First-principles data

a Si dangling bond (backed by two N and one O) near the interface of Si4O5N2 on Si(001), 1.9 Å into the amorphous Si4O5N2 from interface 1, total charge 0, reaction: Si-F + H2O → Si-OH + HF
functional: r2SCAN
remark: one path at one site in one model; not checked against measurements
activation barrier in the forward direction: 1.96 eV
back-reaction barrier, Eb,rev: 1.67 eV
reaction energy ΔEr (EFS − EIS): 0.29 eV

near-interface Ge dangling bond backed by three Ge, GeO2 on Ge(110), 0.9 Å into the Ge from interface 1, total charge 0, reaction: Ge• + H2 → Ge-H + H
functional: r2SCAN+rVV10
remark: one path at one site in one model; the released atom ends up bonded, not free; may include a change elsewhere in the stack; not checked against measurements
activation barrier in the forward direction: 0.77 eV
back-reaction barrier, Eb,rev: 0.64 eV
reaction energy ΔEr (EFS − EIS): 0.12 eV

O vacancy near the interface of a HfO2 and SiO2 bilayer on Si(110), HfO2 outermost, 0.9 Å into the amorphous HfO2 from interface 2, the first interface of SiO2 with HfO2, total charge +1, reaction: H in the O vacancy → the vacancy + H on a nearby anion
functional: HISS
remark: one path at one site in one model; not checked against measurements
activation barrier in the forward direction: 3.38 eV

Si dangling bond back-bonded to two Si and one O near the HfO2/Si(001) interface, 0.4 Å into the Si from interface 1, the upper (001) face of Si against HfO2, total charge 0, reaction: Si-H + H′2 → Si-H′ + HH′
functional: RPBE
remark: one path at one site in one model; the same calculation in HSE06 missed its lab check
activation barrier in the forward direction: 1.96 eV